mBEEF gives a neutral Ta vacancy (13-fold site) in a sheet of Ta2Se (54-atom cell, Se-rich) (remark: doubtful: it includes the strain energy of another functional's geometry) a ΔE_f of -0.03 eV.
DFT-r2SCAN predicts that the neutral In vacancy in YIn3N4 (Pm-3m) (32-atom cell) has a mean radial displacement of the defect's first coordination shell (positive outward) of 0.191 angstrom and a maximum host-atom displacement Δr_max of 0.202 angstrom.
DFT-PBEsol gives Ba4SbI5 (C2/m) a lowest zone-centre optic mode frequency (negative when imaginary) of 13.52 cm⁻¹.
DFT-r2SCAN gives Mg5Rh4Pt (P4/mmm) an average volume per atom of 14.9 Å³/atom.
HISS+SOC predicts that the (110) YMoN3 surface (P2_1/m) (6.0 Å film) has a computed minimum direct energy gap of 3.191 eV.
DFT-r2SCAN predicts that Fe5Si (P-3m1) has a DOS near E_F (about ±0.4 eV) of 0.650 states/eV per atom, a spin polarization near E_F of -34.32 % and a highest spin moment of any atom of 2.547 Bohr magnetons.
DFT-PBEsol predicts that the (110) ordered Ta0.8Nb0.2Mo surface (P4/mmm) (9.0 Å film) has a γ_surf of 2.94 J/m^2.
DFT-HSE06 gives Mg2Ir3Zn3 (Amm2) a DOS near E_F (about ±0.4 eV) of 0.329 states/eV per atom.
DFT-PBEsol predicts that the neutral O vacancy (next to 1 Ge, 1 Hf and 1 Sn) in HfSn2GeO8 (Immm) (24-atom cell) has a strong-absorption onset (α = 10 μm⁻¹) of 2.154 eV, a reflectance (589 nm) of 23.44 %, a RI at 589 nm of 2.826, a k (589 nm) of 0.355, a RI at 193 nm of 2.431 and a k (193 nm) of 1.025.
DFT-HSE06 gives substitutional Zn on the In site (site 2 of 2) in In2Ga2AsSb3 (Pm) (1 in 8) a computed gap between the highest occupied and lowest unoccupied levels of 0.000 eV.
SevenNet-l3i5 (machine-learned potential) gives substitutional Na on the Sr site in double perovskite Sr2AlTaO6 (Fm-3m) (1 in 8) a substitution energy E_sub of 3.97 eV.
DFT-HSE06 predicts that ZrPtSi (P6_3mc) has a computed bandgap of 0.00 eV.
BLYP gives neutral Cl on the Os site in OsTlCl6 (R-3m) (32-atom cell, from the pure elements) (remark: doubtful: it includes the strain energy of another functional's geometry) a ΔE_f of 6.12 eV.
GAM predicts that neutral Zr on the As site (6-fold site) in ordered Zr0.5Ti0.5As (R3m) (28-atom cell, from the pure elements) (remark: doubtful: it includes the strain energy of another functional's geometry) has a ΔE_f of 4.45 eV.
TM predicts that the (10-10) YAuSi surface (P-62m) (18.0 Å film) (remark: doubtful: it includes the strain energy of another functional's geometry) has a γ_surf of 1.83 J/m^2.
PET-MAD-S 1.6 (machine-learned potential) predicts that Hf4Ta3C7 (C2/m) has a bulk modulus B of 234 GPa.